Compound & Symmetry & System & experiment & Functional & Remark & Result \\
\hline
rock-salt InSb & Fm-3m & - & InSb (cubic, F-43m): density = 5.775 g/cm³ (300 K) & PBEsol & - & ρ_calc 7.218 g/cm³; average nearest-neighbour interatomic distance 3.008 angstrom; lattice parameter a 6.016 angstrom; ⟨d⟩ from the In site to its 6 NNs 3.008 angstrom \\
Mg4AlNbO8 & I-4 & - & - & PBE & - & calculated energy gap 3.6 eV \\
rhombohedral Cu3 Ni3 Sn2 & R-3m & - & - & MACE-MPA-0 (machine-learned potential) & - & atomic volume 14 Å³ per atom \\
trigonal C1 Cr1 Fe1 N1 & P3m1 & -0.8% (0001) biaxial strain & - & MACE-MPA-0 (machine-learned potential) & doubtful & E_strain 2.008 meV/atom; mean in-plane normal stress in the tension-positive convention -4.450 GPa \\
hexagonal B2 Eu2 Gd1 Rh7 & P63/mmc & - & - & PBE+U & - & formation enthalpy -0.5 eV/atom \\
bcc In & - & uniaxially strained by +2% along [111] & - & MS2 & - & N(E) within ~0.2 eV of EF 0.447 states/eV per atom; mean Fermi speed 15.82 10⁵ m/s; E_strain 1.005 meV/atom; uniaxial tensile stress (negative in compression) -0.017 GPa \\
monoclinic Cr1 Dy2 Ge2 & C2/m & - & - & PBE & - & formation enthalpy -0.6 eV/atom \\
cubic BaPbO3 & Pm-3m & - & BaPbO3 (phase not stated): Debye temperature = 166 K (oxygen-deficient, n-type) & MACE-MPA-0 (machine-learned potential) & - & polycrystalline longitudinal sound velocity 4.629 km/s; transverse elastic wave velocity in the polycrystal 2.621 km/s; Debye temperature derived from elastic moduli 341.0 K \\